Computed values

1. bare α-Al2O3(0001), ordered monolayer of the phosphonic acid C6H2F5O3P (R-PO(OH)2 → RPO3H* + H*, R = pentafluorophenyl, H* on a surface anion), 3.41 molecules per nm², 2 per cell: rev-vdW-DF2 (remark: not checked against measurements; protons moved, so the layer isn't quite the equation's product; includes a rearrangement of the surface) reaction energy per molecule relative to the uncoated surface and gas-phase molecules (negative = favorable) -4.04 eV, energy change per unit area on reaction of the gas with the uncoated surface (negative if energy is released) -13.8 eV/nm²
2. AlN (aluminum nitride), Ga atom occupying an Al lattice site complexed with a H interstitial (Ga_Al–Hᵢ), charge 0, spin 1/2, about Cs symmetry, nucleus: Al with 4 N at 1.88 to 1.90 Å, 3.97 Å from the atom with the most spin: DD-PBE0 on HSE06 geometries (remark: this charge is never the stable one; the isotropic part lacks core polarization) isotropic component of the aluminum-27 hyperfine interaction 26.0 MHz, ²⁷Al anisotropic hyperfine constant b (A∥ = a + 2b) 2.74 MHz
3. Ta-doped HfS₂ (P3̅m1), 4.17% Ta_Hf, 6.2×10²⁰ cm⁻³, bulk van der Waals crystal, ordered neutral dopants, lattice fixed at undoped-host r2SCAN+rVV10 values, -3m site, without spin-orbit coupling: r²SCAN on r²SCAN+rVV10 geometries (remark: not checked against measurements; another form is close in energy, and other methods may prefer it; its carriers are neither clearly free nor bound) calculated average energy above Ev of the dopant-induced gap band in the majority-spin channel 1.21 eV, calculated E_min − E_VBM for the majority-spin impurity band in the gap 1.08 eV, calculated height of the majority-spin in-gap dopant band top above the VB edge 1.26 eV, fractional occupancy f of the majority-spin impurity band within the gap 89 %, Ta contribution to the majority-spin impurity band in the band gap 44 %, contribution from the neighbours of Ta to the impurity band in the band gap (majority spin) 12 %
4. cubic yttria, Zr atom occupying an Y lattice site (ZrY), q = -1, 6-fold coordinated Y site, host Y–O bond lengths 2.25–2.33 Å: DFT-r2SCAN (remark: such values missed their lab check) initial-state ΔEB(O 1s) w.r.t. perfect crystal (avg. of 2 atoms at r = 2.1 Å from defect center, lower-valued of 2 site types at this r) -0.06 eV, O 1s BE(defective) − BE(pristine), initial state only, single atom, higher-valued of 2 kinds of site at 2.1 Å from the defect centre 0.02 eV, O 1s initial-state CLS (binding-energy scale, perfect-crystal reference) of one atom at a distance of 2.2 Å from the defect centre 0.03 eV, O 1s initial-state CLS (binding-energy scale, perfect-crystal reference) of one atom at a distance of 2.3 Å from the defect centre -0.16 eV, O 1s initial-state CLS (binding-energy scale, perfect-crystal reference) of one atom at a distance of 2.7 Å from the defect centre -0.59 eV, O 1s initial-state CLS (binding-energy scale, perfect-crystal reference) of one atom at a distance of 4.0 Å from the defect centre -0.33 eV
5. aqueous oxidation of the Si-H bond of Si-H at a corner of a ten-atom cage cut from silicon and capped with H, as on a (111) face (a cluster model of silicon) by peracetic acid with HF, concerted oxidation pathway, 3 extra explicit waters, 1 mol L⁻¹ pre-associated etchant: ωB97M-V/SMD//B3LYP-D4 (remark: this method missed its lab check) Gibbs free energy of association of the separated reactants into the reactant complex at 25 °C 23.2 kJ/mol, Gibbs energy of activation Δ‡G from separate reactants (T = 25 °C, making Si–O and H–O, breaking Si–H and O–O, transferring 2 H) 134.8 kJ/mol, G_rel of the product complex (25 °C, reference: infinitely separated reactants) -381.4 kJ/mol
6. 3C-silicon carbide (F4̄3m, cubic), B atom occupying a C lattice site complexed with a B atom occupying a Si lattice site (BC–BSi), 3C polytype, charge +1, spin 1/2, about Cs symmetry, nucleus: C with 4 Si at 1.87 to 1.89 Å, 3.1 Å from the atom with the most spin, mean of 2 alike: r²SCAN on HSE06 geometries (remark: probably depends on the cell's size) Voronoi spin population of the atom 0.022 electrons
7. V₂AlC (vanadium aluminum carbide) (P6₃/mmc, hexagonal), Pd atom occupying a C lattice site (Pd_C): DFT-r2SCAN (remark: not checked against measurements) Pd impurity formation energy, referenced to bulk Pd and diamond 6.00 eV
8. a-InGaZnO₄ (6.9 OH/nm²), reaction OH* + NH3 → NH2* + H2O (surface group's replacement), cell area 1.16 nm²: RPBE//r²SCAN+rVV10 (remark: not checked against measurements; a higher saddle may lie on the way; one patch of a glass that a learned potential made; the barrier may be largely the molecule's release from another site) activation energy from the adsorbed state 0.98 eV, E(TS) − E(separated reactants) 0.56 eV, Ea,rev (from adsorbed products) 0.63 eV, overall barrier for reaction and desorption, taken as the largest uphill energy difference from any earlier to any later state 0.98 eV
9. bare monoclinic HfO2(-111), O atom (bonded to C, and to Hf of the surface; O-C 1.29 Å, O-surface Hf 2.13 Å) of intact adsorbed CoCp(CO)2, coverage 0.76 per nm²: HSE06 ΔSCF on r²SCAN+rVV10 geometries (remark: not checked against measurements) core-level O 1s binding-energy shift (relative to O bonded to C in gaseous CoCp(CO)2) -2.84 eV
10. bixbyite indium(III) oxide, C atom occupying an O lattice site complexed with a Ga atom occupying an In lattice site (CO–GaIn), charge +3, spin 1/2, on the In site with 6 O at a mean 2.19 Å, about C1 symmetry, nucleus: In with 5 O at 2.09 to 2.31 Å, 3.4 Å from the atom with the most spin: DFT-HSE06 (remark: probably depends on the cell's size; the isotropic part lacks core polarization) A_iso(¹¹⁵In) 242 MHz, anisotropic ¹¹⁵In hyperfine interaction constant b (A∥ = a + 2b) 1.05 MHz
11. a free-standing (100) film of 6 cation layers cut from antipolar orthorhombic (Pbca) Hf0.5Zr0.5O2, indexed on a 10.0 × 5.2 × 5.1 Å cell, Hf and Zr in alternate planes, with 2 HCl taken up on each face per 27 Å² cell: HSE06 on r²SCAN+rVV10 geometries (remark: not checked against measurements) surface formation energy (mean of both faces, relative to the crystal and free HCl at 0 K) -0.14 J m-2, energy above the monoclinic bulk (space group P21/c), with HCl referenced to the free molecule at 0 K 15.7 meV per cation, parent-crystal ΔE vs. bulk monoclinic (P21/c) 55.4 meV per cation
12. GaN (gallium(III) nitride), Cd atom occupying a Ga lattice site complexed with a Si atom occupying a Ga lattice site (CdGa–SiGa), charge 0, C1 symmetry, atom: the defect's Si, with 4 N as neighbours: DFT-r2SCAN (remark: the defect has a further local mode, which wasn't calculated) ωE (stiffest axis, all other atoms clamped) 581 cm⁻¹, Einstein-oscillator wavenumber ν̃_E for one atom vibrating along its second-stiffest axis in an otherwise rigid lattice 532 cm⁻¹, lowest principal Einstein frequency of the atom with the rest of the lattice held fixed 521 cm⁻¹
13. Pt at the Mo(110)/β-Si₃N₄(0001) coincidence interface, one solute per 1.05 nm² of interface, lattice-matched at 15:2 surface cells with a 19.5° twist, mismatch strain of 3.6% and 1.5% taken up by Si₃N₄: DFT-r2SCAN (remark: this method missed its lab check; an idealized interface, with no sites tried inside the Si3N4; the fracture surfaces are metastable) ΔW_sep per solute atom (Rice-Wang), solute on the Mo fracture surface, negative for embrittlement 0.68 eV, change in ideal work of separation per area, solute remaining on the Mo surface 0.10 J m-2
14. zircon-type ZrSiO₄, Rh atom occupying a Zr lattice site (RhZr): r²SCAN with HSE06 band edges zero-phonon line for electron capture in charge state 0 4.41 eV, E_rel (e⁻ capture at q = 0) 0.72 eV, average phonon energy for electron capture in charge state 0 94 meV, lower limit on the Huang–Rhys factor for electron capture by a center of charge 0 7.6, classical nonradiative multiphonon (NMP) barrier for electron capture in charge state 0 4.76 eV, emission FWHM at 300 K for electron capture in charge state 0 0.63 eV
15. amorphous gallium zinc oxide with an atomic Ga:Zn ratio of 1:2, O atom (bonded to 1 Ga and 3 Zn; 2.48 Å from the defect) at an O vacancy (charge 0; the missing O was bonded to 1 Ga and 2 Zn; nearest metals Zn at 1.3 Å, Ga at 1.6 Å, Zn at 2.2 Å, Zn at 3.4 Å and Ga at 3.4 Å): LAK on r²SCAN geometries (remark: such values missed their lab check; a learned potential made the glass) ¹⁷O quadrupolar coupling constant C_Q 2.52 MHz
16. gaseous IrF3(NH2), name: amidotrifluoroiridium: G0W0@ωB97X-D3(BJ)//ωB97X-D3(BJ) (remark: not checked against measurements) vertical ionization energy from occupied level 7 (counted from the HOMO, degenerate levels as one) 13.5 eV, vertical ionization energy from occupied level 8 (counted from the HOMO, degenerate levels as one) 14.0 eV, vertical ionization energy from occupied level 9 (counted from the HOMO, degenerate levels as one) 14.3 eV, vertical ionization energy from occupied level 10 (counted from the HOMO, degenerate levels as one) 14.5 eV, vertical ionization energy from occupied level 11 (counted from the HOMO, degenerate levels as one) 15.1 eV, vertical ionization energy from occupied level 12 (counted from the HOMO, degenerate levels as one) 15.5 eV